DFT results

BaPdHfS3 (#40)
functional: DFT (r2SCAN)
heat of formation: -1.71 eV per atom

RbSc4Se5 (#160)
functional: r2SCAN+rVV10
ρ: 4.81 g/cm^3
energy relative to the most stable decomposition products: 20 meV atom⁻¹
cohesive energy of the solid: 4.97 eV per atom
N(EF): 0.52 per eV per atom

Hf2ON2 (#73)
functional: DFT (r2SCAN)
heat of formation: -2.46 eV per atom

PdAs3 (#204), wavelength: 633, thickness: 10
functional: DFT (PBEsol)
lowest plasma energy Ep over electric-field directions: 3.33 eV
Ep,mid/Ep,max of the three principal plasma energies: 1
quasi-static Q_LSPR (−ε1/ε2) at 633 nm: 0.00
spectral width of the hyperbolic region: 0.00 eV
reflectivity difference ΔR between polarisations at λ = 633 nm: 0 points